Simulation summary

compound, symmetry, system, method, result, experiment
In4SbAs3, P-43m, -, r²SCAN+rVV10, incompressibility 56 GPa, -
ZrMo2O8, C2/m, -, r²SCAN+rVV10, incompressibility 31 GPa, bulk modulus 19.1 GPa (δ)
Ca5BiO5, P4/mmm, -, rev-vdW-DF2, density 4.69 g cm⁻³; E_hull (compound itself excluded from the hull) 113 meV per atom; N(EF) 0.12 per eV per atom, -
hexagonal Bi5La3Ti, "P6_3/mcm, #193", -, DFT (r2SCAN), modulus of rigidity 30 GPa; Young's modulus 76 GPa, -
monoclinic P8Pd5S2, "P2_1/c, #14", temperature: 300, r²SCAN+rVV10, lattice thermal conductivity κL in the c direction at 300 K from the phonon BTE with the r2SCAN functional 31.62 W/mK, -
hexagonal Ga3In2O9Sc, "P6_3cm, #185", -, DFT (r2SCAN), formation energy -2.29 eV per atom, -
cubic AsIrLi2 (110), "F-43m, #216", -, DFT (r2SCAN), work function 2.60 eV, -
Sn5Te7, C2/m, -, r²SCAN+rVV10, total magnetic moment per atom 0.00 μB per atom, -